{"compound": "a-InGaZnO4 (cooling rate 270 K/ps)", "system": "O atom (bonded to 1 In, 1 Ga and 1 Zn; 3.64 Å from the defect) at interstitial H (charge +1; as a hydroxyl; nearest metals Ga at 2.4 Å, In at 2.6 Å, In at 2.8 Å, Zn at 2.9 Å and Ga at 3.1 Å)", "method": "HSE06 on r²SCAN geometries", "remark": "such values missed their lab check; a learned potential made the glass", "¹⁷O quadrupolar coupling constant C_Q [MHz]": 5.48}